Calculated properties

* Mg4SSe3 in R3m, neutral Mg vacancy (site 2 of 4), 32-atom cell: LDA average outward relaxation of the first-neighbor shell around the defect 0.083 Å, maximum host-atom displacement Δr_max 0.332 Å
* Zr4Pd2O in Fd-3m, neutral O vacancy, 28-atom cell: GGA-PBEsol average outward relaxation of the first-neighbor shell around the defect 0.037 Å, maximum host-atom displacement Δr_max 0.131 Å
* Cu3NbSe2S2 in Cmm2, neutral Cu vacancy (site 2 of 2), 32-atom cell: GGA-PBEsol average outward relaxation of the first-neighbor shell around the defect 0.016 Å, maximum host-atom displacement Δr_max 0.086 Å
* monoclinic Pt4GeSi3 in Pm, No. 6, neutral vacancy on the Pt sublattice (site 1 of 4), supercell of 32 atoms: r²SCAN average outward relaxation of the first-neighbor shell around the defect -0.110 Å, maximum host-atom displacement Δr_max 0.221 Å